DFT results

When Li2NiCo(PO4)2 (P21/m) is calculated with r²SCAN+U, the shortest P–O bond length is 1.52 Å, the shortest Ni–O bond length is 2.03 Å, the shortest Co–O bond length is 2.05 Å and the shortest Li–O bond length is 2.07 Å.